Simulation summary

Task: estimate the OFR2 result for In3PBi2 [P4/mmm].
Answer: theoretical band-gap energy 0.0 eV

Task: estimate the evGW0@r2SCAN result for Al2Se3 [Pna21] (+1.6% uniaxial strain along [100]).
Answer: theoretical minimum vertical band gap 2.055 eV
When unstrained Al2Se3 (defect wurtzite, P63mc) is measured, the band gap is 3.1 eV (300 K).